{"compound": "P42/mnm SnO₂ with [Cl_O] = 1.7×10²¹ cm⁻³ (3.12% of O sites)", "system": "periodic impurities in the neutral charge state, lattice vectors from r2SCAN before doping, defect point group C2v, SOC off", "method": "HSE06 on r2SCAN geometries", "remark": "not checked against measurements; another form is close in energy, and other methods may prefer it", "number of free electrons per dopant": 1}
{"compound": "Mo adatom on freestanding h-BN (monolayer) with a Stone-Wales bond-rotation defect", "system": "adsorbed from above", "method": "r2SCAN+rVV10", "remark": "the atom heals the defect", "Bader charge of Mo [e]": 0.06, "Hirshfeld moment of Mo [μB]": 5.71, "net spin moment [μB]": 6, "shortest Mo-N distance [Å]": 3.03, "shortest Mo-B distance [Å]": 3.33}
{"compound": "clean tungsten (110) surface", "system": "MoCl5 adsorbed on a full inhibitor layer of butanoic acid (bound by nPrCOOH → C4H7O* + O* + ½ H2; 4.0 per nm²), less one molecule per cell,, 1.48 nm² surface unit cell", "method": "rev-vdW-DF2//r2SCAN+rVV10", "remark": "not checked against measurements", "molecular adsorption energy (negative if bound) [eV]": -2.73}
{"compound": "LiAu₃Sn₄", "space_group": "P6₃mc, hexagonal", "system": "crystal structure from r2SCAN", "method": "DFT-HSE06", "ballistic conductance per area (across the (0001) plane) [×10¹⁵ S/m²]": 0.244, "ballistic conductance per area (across the (10-10) plane) [×10¹⁵ S/m²]": 0.418, "ballistic conductance per area (across the (11-20) plane) [×10¹⁵ S/m²]": 0.423, "ballistic conductance per area (across the (10-11) plane) [×10¹⁵ S/m²]": 0.419}
{"compound": "the gas-phase reaction Ti(N(CH3)2)4 + cyclo[NHSiH2NHSiH2] → Ti(cyclo[NSiH2NHSiH2])(N(CH3)2)3 + HN(CH3)2", "system": "second reactant: a molecular model of a silazane ring of two Si; surface modeled: silicon nitride", "method": "PW6B95-D3(BJ)//ωB97X-D3(BJ)", "remark": "not checked against measurements; a structure keeps a stray imaginary mode", "activation enthalpy at 298 K (from separated reactants, singlet path) [kJ/mol]": 29.0}
{"compound": "β-Si₃N₄(0001) with F and NH coverages of 6.0 and 6.0 nm⁻², respectively", "system": "etch step (*N)SiF3 + CHF3(g) → *N(CHF2) + SiF4(g) (CHF3 breaking the last Si-N back bond; once the site has reacted with 2 HF), surface unit cell of 1.50 nm²", "method": "rev-vdW-DF2//r2SCAN+rVV10", "remark": "not checked against measurements; a better way to the gas may need less", "desorption energy of the gaseous product [eV]": 0.23}
{"compound": "Hg substituting for Al at the Σ7 (321)[-111] symmetric tilt grain boundary in fcc Al", "system": "0.30 nm² of boundary per Hg atom, tensile test along the boundary normal at T = 0 K, in-plane lattice constants held fixed, 52-site bicrystal, shortest in-plane dimension 4.9 Å, boundary separation 14 Å, zero strain at the length of the solute-free bicrystal", "method": "DFT-r2SCAN", "remark": "not fully relaxed", "radius of the largest void, to the nearest nucleus (at 18% strain) [Å]": 3.0, "largest lateral slip between neighbouring atoms (at 18% strain) [Å]": 2.3}
{"compound": "Al3Sc", "space_group": "Pm-3m", "system": "Al vacancy at the antiphase boundary on (111), with a shift of 1/2[1-10]", "method": "r2SCAN (VASP)", "remark": "not checked against measurements", "segregation energy (on the site nearest the fault plane, negative if bound) [eV]": 0.277, "segregation energy (on the lowest site near the fault, negative if bound) [eV]": -0.313}
{"compound": "cobalt", "space_group": "P6₃/mmc, hexagonal", "system": "decohesion at a (0001) layer of gallium atoms substituting for cobalt, gallium sheet concentration 4.78/nm², equivalent to 1 in every 4 primitive planar cells, neutral supercell, split at an interlayer distance of 1.98 Å", "method": "r2SCAN+rVV10 on rescaled PBEsol geometries", "remark": "not checked against measurements", "relaxed work of separation (both faces together) [J/m²]": 4.33}
{"compound": "HZO", "space_group": "Pc, monoclinic", "system": "W_Hf-V_Zr complex, ferroelectric orthorhombic phase with alternating (001) planes of Hf and Zr, q = -2", "method": "DFT-r2SCAN", "remark": "such values missed their lab check, which had only other elements", "initial-state Zr 3d binding-energy shift from the perfect crystal (one atom 3.1 Å from the defect's centre) [eV]": -0.09}
{"compound": "cubic indium(III) oxide", "system": "Tc_In, ground-state configuration in each charge state", "method": "DFT-HSE06", "remark": "its two charges lie on unlike sites or axes; not checked against measurements", "transition level above valence band (+2/+1) [eV]": 1.25, "pressure coefficient of the transition level's height above the valence band (+2/+1) [meV/GPa]": -7, "pressure coefficient of the transition level's depth below the conduction band (+2/+1) [meV/GPa]": 44}
{"compound": "one platinum atom on an unsupported 1H-NbS₂ monolayer with a pair of sulfur vacancies stacked directly above one another in the two faces", "method": "r2SCAN+rVV10 on rev-vdW-DF2 geometries", "remark": "not checked against measurements; leaving the opening costs more; noisy, as this method makes the sheet falsely magnetic", "barrier to pass through the sheet from where it lands [eV]": 1.21}
{"compound": "amorphous indium-gallium oxide (3:1 In:Ga)", "system": "In atom (bonded to 6 O; 3.64 Å from the defect) at an O vacancy (charge +2; the missing O was bonded to 3 In and 1 Ga; nearest metals Ga at 1.9 Å, In at 2.3 Å, In at 2.5 Å, In at 2.5 Å and In at 3.4 Å)", "method": "LAK on r2SCAN geometries", "remark": "such values missed their lab check, which had only other elements; a learned potential made the glass; includes a lasting rearrangement of the glass", "quadrupole coupling C_Q of ¹¹⁵In [MHz]": 66}
{"compound": "gaseous RuO2I⁺", "system": "triplet, cation of: iododioxoruthenium", "method": "ωB97M-V//ωB97X-D3(BJ)", "remark": "the singlet is spin-contaminated, so the true gap is probably about twice this; a ground state's spin is unsure", "electronic energy of the singlet relative to the triplet [eV]": 0.01}
{"compound": "dizirconium silicide", "space_group": "I4/mcm, tetragonal", "system": "Siᵢ", "method": "RPBE + transition-state theory with r2SCAN vibrations", "remark": "the same calculation in r2SCAN missed its lab check on diffusion in compounds", "log10 of the defect's own diffusion coefficient in cm²/s at 300 °C (along c)": -6.3}
{"compound": "process GaClI(g) + e⁻ → GaCl(g) + I⁺(g) + 2e⁻", "method": "B2GP-PLYP-D3(BJ)//ωB97X-D3(BJ)", "remark": "not checked against measurements", "thermochemical threshold energy at 0 K [eV]": 11.21}